Computed values

With r²SCAN, we obtain for Ta4CoAs (space group I422) a resistivity at 300 K of 89 μΩ cm.